First-principles data

formula; system; functional; d(V–C) for the 3 closest C neighboring V or its starting site [angstrom]; longitudinal force constant between V and each of the 3 nearest C atoms neighboring it or its starting site [eV/Å²]; d(V–Si) for the 3 closest Si neighboring V or its starting site [angstrom]; longitudinal force constant between V and each of the 3 nearest Si atoms neighboring it or its starting site [eV/Å²]; distance r(V–Si) to the 4th nearest Si (counting atoms neighbouring V or its site before relaxation) [angstrom]; radial force constant for the 4th shortest V–Si contact (counting Si atoms neighbouring V or its unrelaxed site) [eV/Å²]
3C-carborundum; vanadium-for-carbon substitution, charge +3, V relaxed off the site, like an interstitial beside a vacancy; r2SCAN; 2.01; 9.9; 2.27; 13.4; 3.49; -1.6